{"compound": "monoclinic zirconia", "space_group": "No. 14", "system": "diffusion of interstitial Ru, path: the lowest for long-range travel within one plane, charge +1", "method": "HSE", "remark": "a rival form or path lies close; the supercell may bias an open shell's anisotropy; not checked against measurements", "lowest principal value of the elastic dipole difference, saddle point minus orientation-averaged ground state (positive = expansive) [eV]": -3.2, "middle principal value of the elastic dipole difference between the transition state and the orientational average of the ground state, positive for expansion [eV]": 7.5, "highest principal value of the activation elastic dipole tensor (saddle point minus orientation-averaged ground state, positive for expansion) [eV]": 14.1}